Computed values

| formula | symmetry | system | theory | remark | result |
|---|---|---|---|---|---|
| Ga₂Fe₃ | R3̄m | (112̄0) facet, film thickness 8.1 Å | PET-OMat-S (machine-learned potential) | - | surface energy per unit area 1.54 J m-2 |
| SnTi₄C₂Se | P6̄m2 | neutral V_C, 32-site supercell, all Δμ = 0 relative to the elemental phases | DFT (r2SCAN) | - | E_form 3.31 eV |
| V₂Sc₂O₇ | C2/m | - | DFT-LDA | - | maximum atom-resolved spin moment 1.049 Bohr magnetons |
| Fe2PdMnCo5 | Cm | - | DFT (PBEsol) | doubtful | E_form 0.06 eV/atom |
| MgCa₂O₃ | P3̄m1 | Cu_Mg, 1 of 4 replaced | DD-RSH-CAM | - | theoretical electronic gap between occupied and empty levels 7.163 eV; cell spin magnetic moment 1 Bohr magnetons; maximum atom-resolved spin moment 0.921 Bohr magnetons |
| GaB₅N₆ | P6̄2m | - | hybrid DFT (HSE06) | - | electron band mass 0.94 m₀ |
| ZnMg₅O₆ | R32 | P_O (site 1 of 3), 1 of 24 replaced | DFT (r2SCAN) | - | length of lattice vector a 6.072 Å; cell length c 12.96 Å; average distance from the dopant site to its 5 nearest neighbors 2.346 Å; volume change per atom 4.037 % |
| Ca2MgCu3Sn4 | C222 | Li substituting for Cu (8-fold site), 1 in 9 | AM05 | doubtful: it includes the strain energy of another functional's geometry | ΔE_sub -0.56 eV |